DFT results

transition-state theory on rev-vdW-DF2//r2SCAN+rVV10 predicts that the reaction RuCpEt(CO)2 → Ru(C5H5)Et(CO)* + CO (RuCpEt(CO)2 = dicarbonyl(cyclopentadienyl)(ethyl)ruthenium) on amorphous SiO2 with 4.1 OH/nm² (10 Pa gas pressure, 1.45 nm² cell) (remark: this method missed its lab check on sticking probabilities; one patch of a glass that a learned potential made; the slab has a lower form; with estimated vibrations) has a log10 of the net rate per site in s⁻¹, ignoring competing reactions (150 °C) of -18.0, a log10 of the net rate per site in s⁻¹, ignoring competing reactions (250 °C) of -14.7, a log10 of the net rate per site in s⁻¹, ignoring competing reactions (350 °C) of -12.5 and a log10 of the net rate per site in s⁻¹, ignoring competing reactions (450 °C) of -10.9.
transition-state theory on optB88-vdW//r2SCAN+rVV10 predicts that the reaction N-H* + PH3 → N-PH2* + H2 on amorphous Si3N4 with 4.3 NH2 and 4.3 NH per nm² (1.16 nm² cell, gas at 10 Pa) (remark: r2SCAN+rVV10 missed its lab check on sticking probabilities; its edge-sharing tetrahedra may be unusually reactive; one patch of a glass that a learned potential made; the slab has a lower form) has a log10 of the net rate per site in s⁻¹, ignoring competing reactions (150 °C) of -22.8, a log10 of the net rate per site in s⁻¹, ignoring competing reactions (250 °C) of -18.4, a log10 of the net rate per site in s⁻¹, ignoring competing reactions (350 °C) of -15.4 and a log10 of the net rate per site in s⁻¹, ignoring competing reactions (450 °C) of -13.2.
transition-state theory on optB88-vdW//r2SCAN+rVV10 gives the reaction O-[C5H13O2Si]* + Hf(NMe2)4 → O-Hf(NMe2)3* + [C5H13O2Si]NMe2 (Hf(NMe2)4 = tetrakis(dimethylamido)hafnium) at a full inhibitor layer of trimethoxy(propyl)silane (bound by Si(nPr)(OMe)3 + H* → SiC5H13O2* + CH4O; 1.8 per nm²) on O-terminated TiN(111) with 1 ML O on the sites of the next N layer and H on 1/3 of the O atoms (10 Pa gas pressure, 1.62 nm² cell) (remark: not checked against measurements; from a constrained structure, not a true saddle; other bonds change too; the final products' energy is unknown; with estimated vibrations) a log10 of the net rate per site in s⁻¹, ignoring competing reactions (150 °C) of -46.9, a log10 of the net rate per site in s⁻¹, ignoring competing reactions (250 °C) of -38.9 and a log10 of the net rate per site in s⁻¹, ignoring competing reactions (350 °C) of -33.5.
transition-state theory on ωB97M-V//r2SCAN+rVV10 predicts that the reaction [C5H7O2]* + Hf(MeCp)2Me(OMe) → Me* + [C5H7O2]Hf(MeCp)2(OMe)* (Hf(MeCp)2Me(OMe) = methoxo(methyl)bis(methylcyclopentadienyl)hafnium) at a full inhibitor layer of acetylacetone (enol) (bound by Hacac + OH* → C5H7O2* + H2O; 3.3 per nm²), less one molecule per cell, on amorphous HfO2 with 6.7 OH per nm² (1.19 nm² cell, gas at 10 Pa) (remark: not checked against measurements; a product has no bond to the surface, and might desorb; one patch of a glass that a learned potential made; the product can fall back, so it assumes a further step that takes 1 s; with estimated vibrations) has a log10 of the net rate per site in s⁻¹, ignoring competing reactions (150 °C) of -23.2, a log10 of the net rate per site in s⁻¹, ignoring competing reactions (250 °C) of -20.1 and a log10 of the net rate per site in s⁻¹, ignoring competing reactions (350 °C) of -19.5.
transition-state theory on optB88-vdW//r2SCAN+rVV10 gives the reaction O-H* + HfCp(OMe)3 → O-Hf(C5H5)(OMe)2* + MeOH (HfCp(OMe)3 = (cyclopentadienyl)trimethoxohafnium) on amorphous Al2O3 with 7.2 OH/nm² (10 Pa gas pressure, 1.11 nm² cell) (remark: r2SCAN+rVV10 missed its lab check on sticking probabilities; a lower path may exist; one patch of a glass that a learned potential made; the slab has a lower form) a log10 of the net rate per site in s⁻¹, ignoring competing reactions (150 °C) of 4.1, a log10 of the net rate per site in s⁻¹, ignoring competing reactions (250 °C) of 4.1, a log10 of the net rate per site in s⁻¹, ignoring competing reactions (350 °C) of 4.1 and a log10 of the net rate per site in s⁻¹, ignoring competing reactions (450 °C) of 4.0.
transition-state theory on r2SCAN+rVV10 predicts that the reaction MoF6 → MoF5* + F* at a full inhibitor layer of acetylacetone (enol) (bound by Hacac → C5H7O2* + ½ H2; 2.7 per nm²), less one molecule per cell, on bare W(110) surface (10 Pa gas pressure, 1.48 nm² cell) (remark: not checked against measurements; from a constrained structure, not a true saddle; with estimated vibrations) has a log10 of the net rate per site in s⁻¹, ignoring competing reactions (250 °C) of 4.2, a log10 of the net rate per site in s⁻¹, ignoring competing reactions (400 °C) of 4.1 and a log10 of the net rate per site in s⁻¹, ignoring competing reactions (550 °C) of 4.1.
transition-state theory on r2SCAN+rVV10 predicts that the reaction [C4H9S]* + CoCp(CO)2 → C5H5* + [C4H9S]Co(CO)2 (CoCp(CO)2 = dicarbonyl(cyclopentadienyl)cobalt) at a full inhibitor layer of butanethiol (bound by BuSH → C4H9S* + ½ H2; 5.7 per nm²) on bare Ru(0001) surface (10 Pa gas pressure, 1.57 nm² cell) (remark: not checked against measurements; a higher saddle may lie on the way; an inhibitor lifts off the surface, over an unknown barrier; from a constrained structure, not a true saddle; includes a rearrangement of the surface; other bonds change too; the products lie above the transition state; the top may be a constrained point on the way into the layer; with estimated vibrations) has a log10 of the net rate per site in s⁻¹, ignoring competing reactions (150 °C) of -25.7, a log10 of the net rate per site in s⁻¹, ignoring competing reactions (250 °C) of -21.1 and a log10 of the net rate per site in s⁻¹, ignoring competing reactions (350 °C) of -17.9.
transition-state theory on r2SCAN+rVV10 predicts that the reaction BuNH2 → C4H10N* + H* (by C-H scission; BuNH2 = butylamine) on bare Cu(111) (0.88 nm² cell, gas at 10 Pa) (remark: this method missed its lab check on sticking probabilities; assumes that the H is carried off; the product is barely a minimum) has a log10 of the net rate per site in s⁻¹, ignoring competing reactions (150 °C) of -0.3, a log10 of the net rate per site in s⁻¹, ignoring competing reactions (250 °C) of 0.3, a log10 of the net rate per site in s⁻¹, ignoring competing reactions (350 °C) of 0.3 and a log10 of the net rate per site in s⁻¹, ignoring competing reactions (450 °C) of 0.4.
transition-state theory on rev-vdW-DF2//r2SCAN+rVV10 gives the reaction Ru(chd)(CO)3 → Ru(chd)(CO)2* + CO* (Ru(chd)(CO)3 = tricarbonyl(1,3-cyclohexadiene)ruthenium) on bare Mo(110) surface (10 Pa gas pressure, 1.12 nm² cell) (remark: this method missed its lab check on sticking probabilities; the product can fall back, so it assumes a further step that takes 1 s) a log10 of the net rate per site in s⁻¹, ignoring competing reactions (150 °C) of 1.6, a log10 of the net rate per site in s⁻¹, ignoring competing reactions (250 °C) of 1.4, a log10 of the net rate per site in s⁻¹, ignoring competing reactions (350 °C) of 1.3 and a log10 of the net rate per site in s⁻¹, ignoring competing reactions (450 °C) of 1.2.